DFT results

Formula & Space group & Functional & Remark & Result \\
\hline
MnO$_{3}$Rb$_{3}$ & P2$_{1}$/c, no. 14 & hybrid DFT (HSE06) & - & calculated minimum vertical gap between the valence and conduction bands 2.97 eV \\
Cu$_{2}$O$_{5}$V & C2/m, no. 12 & r2SCAN+U & - & calculated minimum vertical gap between the valence and conduction bands 0.36 eV \\
Al$_{2}$InP$_{3}$ & Imm2, no. 44 & hybrid DFT (HSE06) & - & calculated minimum vertical gap between the valence and conduction bands 2.33 eV \\
Fe$_{2}$MgO$_{6}$Pd & R3, no. 146 & hybrid DFT (HSE06) & - & calculated minimum vertical gap between the valence and conduction bands 2.83 eV; crystal density 5.52 g/cc; energy relative to competing phases 72 meV per atom \\
HI$_{2}$Tb & R3m, no. 160 & hybrid DFT (HSE06) & 4f levels left out & calculated minimum vertical gap between the valence and conduction bands 4.07 eV \\
MoN$_{4}$Sr$_{3}$ & Pbca, no. 61 & hybrid DFT (HSE06) & - & calculated minimum vertical gap between the valence and conduction bands 3.28 eV; crystal density 4.68 g/cc; energy relative to competing phases -62 meV per atom \\
B$_{2}$Bi$_{24}$O$_{39}$ & P1, no. 1 & r2SCANh & - & calculated minimum vertical gap between the valence and conduction bands 3.55 eV; bandgap calculated with spin–orbit coupling (SOC) 3.15 eV; crystal density 8.99 g/cc; energy relative to competing phases 35 meV per atom \\
Al$_{2}$SiTe & I$\bar{4}$2d, no. 122 & HSE06+D3 & - & calculated minimum vertical gap between the valence and conduction bands 1.51 eV; bandgap calculated with spin–orbit coupling (SOC) 1.39 eV; crystal density 3.43 g/cc; energy relative to competing phases 70 meV per atom \\